Calculated properties

The (11-20) facet of Mg2CdZnO4 (magnesium cadmium zinc oxide) in R3m, #160 (t_film = 4.7 Å) was studied in PBE+D3(BJ), where its calculated direct band gap equals 1.151 eV.
The (110) surface of tetragonal zircon BiVO4 in I41/amd (5.2 Å film) was studied in r2SCAN+rVV10, where its calculated E_gap equals 3.6 eV.
Within GGA-PBE, the (10-10) facet of trigonal iridium ditelluride (t_film = 10.2 Å) is found to have a mean nearest-neighbor separation of 2.603 Å, a film thickness (nucleus to nucleus) of 8.647 Å and a min. internuclear distance of 2.563 Å.
The (0001) facet of alpha-quartz silica (t_film = 5.5 Å) was studied in GGA-PBEsol, where its VBM depth below vacuum equals 8.3 eV. In the lab, SiO2 (amorphous) shows an ionisation energy of 9.4 eV.
Within optB88-vdW, the (11-20) surface of Li2FCl in P3m1 (14.2 Å film) is found to have a γ_surf of 0.1 J/m^2.
Li4NI in R-3m was studied in GGA-PBE, where its a-axis length equals 3.873 Å and its c-axis lattice parameter equals 21.86 Å.
Within rev-vdW-DF2, the Br_Se defect (site 2 of 3) in ordered MoS0.5Se1.5 in P3m1, #156 (1 of 12 replaced) is found to have a calculated largest gap near E_F of 0.412 eV and a calculated HOMO-LUMO energy gap ΔE_HL of 0.000 eV.
The neutral V_O defect (site 2 of 2) in ordered Mg0.5Zn0.5O in Pmc21, #26 (32-atom supercell) was studied in r²SCAN, where its average outward movement of the atoms coordinating the defect site equals -0.119 Å and its maximum host-atom displacement Δr_max equals 0.299 Å.
ordered Sn0.25Si0.25Ge0.5 in C2/m, #12 was studied in PET-MAD-S 1.6 (machine-learned potential), where its heat of formation equals 0.1 eV atom⁻¹.
Within RPBE, the (10-10) facet of tin dioxide (SnO2) in P3121, #152 (t_film = 10.6 Å) (remark: doubtful: it includes the strain energy of another functional's geometry) is found to have a γ_surf of 0.2 J/m^2.
Within rSCAN, a two-dimensional crystal of boron nitride (BN) in P-6m2, #187 (4 ML) (remark: doubtful) is found to have a VBM depth below vacuum of 6.2 eV.
Within HSE06@PBE, a film, in (110) orientation, of indium antimonide (InSb) (roughly 12 angstroms thick) is found to have a calculated direct band gap of 1.115 eV.